Calculated properties

IKNiO6 (P312, #149)
functional: DFT (r2SCAN)
ordinary refractive index: 2.301
refractive index for polarisation parallel to the c-axis: 1.580

As7Mg6Ni16 (Fm-3m, #225)
functional: DFT (r2SCAN)
formation energy per atom: -0.34 eV per atom